First-principles data

Calculations on Al-site Mn at an IDB* on the (10-10) plane in AlN (P63mc, #186) (charge -1) with HSE06 on r2SCAN geometries (remark: not checked against measurements) yield a segregation energy at the site closest to the fault plane (negative = bound) of -0.040 eV and a ΔE_seg (most favorable site near the fault, negative = segregation favored) of -0.036 eV. Calculations on W_Mo at the (112) CTB in Mo (Im-3m, #229) with RPBE on r2SCAN geometries (remark: not checked against measurements) yield a segregation energy at the site closest to the fault plane (negative = bound) of 0.008 eV. Calculations on substitutional N at the Co site 0.9 Å below the Co/Si-terminated CoSi(100) surface (N relaxes off the site) with r2SCAN+rVV10 on rescaled rev-vdW-DF2 geometries (remark: the same calculation in rev-vdW-DF2 missed its lab check on pure metals; the slab may have a lower magnetic state; metastable, as the impurity lies over 1 eV lower away from the site) yield an energy of segregation from the corresponding site 4.3 Å deep to this site (negative if favorable) of -1.12 eV. With RPBE on r2SCAN geometries, we obtain for Bi_W at the (112) CTB in W (Im-3m, #229) (remark: not checked against measurements) a segregation energy at the site closest to the fault plane (negative = bound) of -0.427 eV and a ΔE_seg (most favorable site near the fault, negative = segregation favored) of -0.596 eV. Calculations on C on an interstitial site at the deformation-type I2 stacking fault on (0001) in Ru (P63/mmc, #194) with RPBE on r2SCAN geometries (remark: not checked against measurements) yield a segregation energy for the most stable site in the planar fault, with negative values meaning binding of -1.540 eV. With r2SCAN (VASP), we obtain for Au interstitial at the (111) intrinsic stacking fault in Ge (Fd-3m, #227) (charge +1) (remark: not checked against measurements; the reference site may not be converged) a segregation energy for the most stable site in the planar fault, with negative values meaning binding of -0.271 eV. With rev-vdW-DF2, we obtain for Al-terminated RuAl(100) with one Al atom in the surface plane replaced by Ru (remark: this method missed its lab check on pure metals; magnetic, but relaxed without spin; reference state: magnetic, but relaxed without spin) an energy of segregation from the corresponding site 5.8 Å deep to this site (negative if favorable) of 0.50 eV. With DFT-r2SCAN, we obtain for Sc_Nb at the (112) CTB in Nb (Im-3m, #229) (after sliding sideways from the ideal structure) (remark: not checked against measurements; the reference site may not be converged) a segregation energy at the site closest to the fault plane (negative = bound) of -0.153 eV. Calculations on interstitial Na at the single Shockley stacking fault (4,2) on (0001) in SiC (P63mc) (6H polytype, Zhdanov numbers counted towards the Si face, charge +1) with DFT-r2SCAN (remark: not checked against measurements) yield a ΔE_seg (most stable site in or adjacent to the polar fault vs. the side where the guest is lower in energy, < 0 if bound) of 0.044 eV. Calculations on Zn substituting for Ga at an intrinsic stacking fault (ISF) on (111) in AsGa (F-43m, #216) (charge -1) with PBEsol on rescaled r2SCAN geometries (VASP) (remark: not checked against measurements; uncertain by about 0.005 eV from the potential step across the fault) yield a dopant segregation energy at the site closest to the fault plane, taken from the side of the polar fault with the lower dopant energy, negative values meaning segregation is favored of 0.019 eV and a dopant segregation energy at the most favorable site near the fault, taken from the side of the polar fault with the lower dopant energy, negative values meaning segregation is favored of 0.007 eV. With DFT-r2SCAN, we obtain for N-site O at an IDB* on the (10-10) plane in InN (P63mc, #186) (charge +1) (remark: not checked against measurements) a segregation energy at the site closest to the fault plane (negative = bound) of -0.159 eV. With RPBE on r2SCAN geometries, we obtain for Rh_Ti at the (0001) I2 stacking fault in Ti (P63/mmc, #194) (remark: not checked against measurements) a segregation energy at the site closest to the fault plane (negative = bound) of -0.081 eV and a ΔE_seg (most favorable site near the fault, negative = segregation favored) of -0.172 eV. Calculations on substitutional Sn at a site 4.0 Å below the Rh(110) surface with BEEF-vdW on rescaled rev-vdW-DF2 geometries (remark: the same calculation in rev-vdW-DF2 missed its lab check on pure metals; reference state: run without spin, though it may be magnetic) yield an energy of segregation from the corresponding site 5.2 Å deep to this site (negative if favorable) of -0.07 eV. Calculations on interstitial H at the coherent twin boundary on (111) in BP (F-43m) (a rotation twin, charge +1) with DFT-r2SCAN (remark: not checked against measurements) yield a minimum segregation energy over sites in the planar fault, for the side of the polar fault on which the defect has the lower energy, negative if bound to the fault of -0.073 eV. Calculations on Br in place of one Zr atom 4.3 Å below the Si-terminated ZrSi2(021) surface (axes c < a < b, Br relaxes off the site) with rev-vdW-DF2 (remark: this method missed its lab check on pure metals; metastable, as a structure with a displaced host atom lies lower; reference state: a host atom moved far off its site) yield an energy of segregation from the corresponding site 4.6 Å deep to this site (negative if favorable) of 0.77 eV. Calculations on Mg substituting for In at an intrinsic stacking fault (ISF) on (111) in AsIn (F-43m, #216) (charge -1) with HSE06 on r2SCAN geometries (VASP) (remark: not checked against measurements; uncertain by about 0.005 eV from the potential step across the fault) yield a dopant segregation energy at the site closest to the fault plane, taken from the side of the polar fault with the lower dopant energy, negative values meaning segregation is favored of 0.007 eV and a dopant segregation energy at the most favorable site near the fault, taken from the side of the polar fault with the lower dopant energy, negative values meaning segregation is favored of -0.006 eV. With PBEsol on rescaled r2SCAN geometries (VASP), we obtain for S on P's site at the intrinsic stacking fault on (111) in InP (F-43m) (charge +1) (remark: not checked against measurements; uncertain by about 0.005 eV from the potential step across the fault) a dopant segregation energy at the site closest to the fault plane, taken from the side of the polar fault with the lower dopant energy, negative values meaning segregation is favored of 0.007 eV and a dopant segregation energy at the most favorable site near the fault, taken from the side of the polar fault with the lower dopant energy, negative values meaning segregation is favored of -0.006 eV. Calculations on Sb on Si's site at the stacking fault on (0001) in TaSi2 (P6222) (with a shift of 1/6[2-1-10]) with RPBE on r2SCAN geometries (remark: not checked against measurements) yield a segregation energy at the site closest to the fault plane (negative = bound) of -0.208 eV and a ΔE_seg (most favorable site near the fault, negative = segregation favored) of -0.498 eV. With RPBE on rescaled r2SCAN geometries (VASP), we obtain for Bi substituting for Au at an intrinsic stacking fault (ISF) on (111) in Au (Fm-3m, #225) (remark: not checked against measurements) a segregation energy at the site closest to the fault plane (negative = bound) of -0.101 eV. Calculations on Se on Ag's site at the intrinsic stacking fault on (111) in Ag (Fm-3m) with r2SCAN (VASP) (remark: not checked against measurements) yield a segregation energy at the site closest to the fault plane (negative = bound) of -0.060 eV. Calculations on tungsten on an aluminum site at an antiphase domain boundary lying on (110) in AlNi (Pm-3m, #221) (with a shift of 1/2[1-11], after sliding sideways from the ideal structure) with PBEsol on r2SCAN geometries (remark: not checked against measurements) yield a segregation energy at the site closest to the fault plane (negative = bound) of -0.260 eV. With r2SCAN (VASP), we obtain for Au_Al at the (111) CTB in Al (Fm-3m, #225) (remark: not checked against measurements) a segregation energy at the site closest to the fault plane (negative = bound) of -0.025 eV. Calculations on As_Si at the (111) CTB in Si (Fd-3m, #227) (charge +1) with HSE06 on r2SCAN geometries (VASP) (remark: not checked against measurements) yield a segregation energy at the site closest to the fault plane (negative = bound) of -0.013 eV. With PBEsol on r2SCAN geometries, we obtain for Zr_C at the (111) CTB in C (Fd-3m, #227) (charge 0) (remark: not checked against measurements; a lower structure may be missing) a segregation energy at the site closest to the fault plane (negative = bound) of -0.037 eV and a ΔE_seg (most favorable site near the fault, negative = segregation favored) of -0.458 eV. With DFT-r2SCAN, we obtain for Mn substituting for Cu at the unstable stacking fault for 1/6[11-2] slip on (111) in Cu (Fm-3m, #225) (remark: not checked against measurements) a segregation energy at the site closest to the fault plane (negative = bound) of -0.032 eV and a change in fault energy per 1% of sites, estimated for a dilute random solid solution of -1.6 mJ/m². With PBEsol on r2SCAN geometries, we obtain for Mg_Zn at the (111) CTB in SeZn (F-43m, #216) (a rotation twin, charge 0) (remark: not checked against measurements) a segregation energy at the site closest to the fault plane (negative = bound) of -0.012 eV and a ΔE_seg (most favorable site near the fault, negative = segregation favored) of -0.015 eV. With RPBE on r2SCAN geometries, we obtain for Be_Hf at the (0001) I2 stacking fault in Hf (P63/mmc, #194) (remark: not checked against measurements) a segregation energy at the site closest to the fault plane (negative = bound) of -0.101 eV and a ΔE_seg (most favorable site near the fault, negative = segregation favored) of -0.116 eV. With r2SCAN+rVV10 on rescaled rev-vdW-DF2 geometries, we obtain for Br in place of one Si atom 1.4 Å below the Si-terminated MnP-type RhSi(011) surface (axes b < a < c) (remark: the same calculation in rev-vdW-DF2 missed its lab check on pure metals; metastable, as the impurity lies over 1 eV lower away from the site; reference state: a whole plane shifted sideways, so it may depend on the slab's size) an energy of segregation from the corresponding site 4.2 Å deep to this site (negative if favorable) of -0.21 eV. With PBEsol on r2SCAN geometries, we obtain for Te substituting for Pt at the unstable stacking fault for 1/6[11-2] slip on (111) in Pt (Fm-3m, #225) (remark: not checked against measurements) a segregation energy at the site closest to the fault plane (negative = bound) of -0.313 eV. With PBEsol on rescaled r2SCAN geometries (VASP), we obtain for B substituting for Al at an intrinsic stacking fault (ISF) on (111) in AlP (F-43m, #216) (charge 0) (remark: not checked against measurements) a segregation energy at the site closest to the fault plane (negative = bound) of 0.022 eV and a ΔE_seg (most favorable site near the fault, negative = segregation favored) of -0.016 eV. Calculations on Sc on Mo's site at the stacking fault on (110) in MoSi2 (I4/mmm) (with a shift of 1/4[1-11]) with PBEsol on r2SCAN geometries (remark: not checked against measurements) yield a segregation energy at the site closest to the fault plane (negative = bound) of -0.437 eV. Calculations on Ga in place of one Si atom 3.1 Å below the Ni-terminated δ-Ni2Si(100) surface (axes b < a < c) with rev-vdW-DF2 (remark: this method missed its lab check on pure metals) yield an energy of segregation from the corresponding site 3.5 Å deep to this site (negative if favorable) of 0.06 eV.